Computed values

BN (P-6m2), neutral N vacancy (site 2 of 2), 48-atom cell, B-rich | PBE (remark: doubtful: it includes the strain energy of another functional's geometry) | formation energy 5.20 eV
ordered HfS1.25Se0.75 (#8), nanosheet, 2-layer | r²SCAN+D3(BJ) | mean distance to the nearest neighbour 2.560 Å | height between the outermost atoms 9.350 Å | mean spacing of the layers 6.073 Å
In3AsP2 (Cc) | AM05 (remark: doubtful: it includes the strain energy of another functional's geometry) | formation energy -0.21 eV per atom
TaPt3 (#59), (100) surface, slab thickness = 6.8 Å | r2SCAN | work function 5.12 eV
ordered PbTe0.75Se0.25, nanosheet | rev-vdW-DF2 | formation energy -0.33 eV per atom
CdHgSSe (R3m) | PBEsol | lattice constant a 4.237 Å | lattice constant c 20.72 Å
Sn3SeTe2 (P-3m1), neutral Te interstitial, 24-atom cell | PBEsol | largest shift of a host atom 0.811 Å
ordered Na2Sr0.5Ca0.5V4O12 (#89) | PBE (remark: doubtful: the cell isn't fully relaxed) | energy of mixing from Na2SrV4O12 and Na2CaV4O12 in the P4/nbm structure 0.678 meV/atom